Calculated properties

bare Cu(111), ordered monolayer of the thiol C7H8S (R-SH → RS* + ½ H2, R = benzyl), 5.21 molecules per nm², 2 per cell by r2SCAN+rVV10 on rev-vdW-DF2 geometries (remark: not checked against measurements; without the metal adatoms that real thiolates bind) => energy change per molecule on reaction of the gas with the uncoated surface (negative if energy is released) -1.51 eV
Al$_2$O$_3$(0001) (α phase, clean surface), ordered monolayer of the phosphonic acid C12H24F3O3P (R-PO(OH)2 → RPO3H* + H*, R = 12,12,12-trifluorododecyl, H* on a surface anion), 2.56 molecules per nm², 1 per cell by rev-vdW-DF2 (remark: not checked against measurements; protons moved, so the layer isn't quite the equation's product; includes a rearrangement of the surface) => energy change per molecule on reaction of the gas with the uncoated surface (negative if energy is released) -5.18 eV, monolayer formation energy per unit area from the uncoated surface and the gas (negative if favourable) -13.2 eV/nm²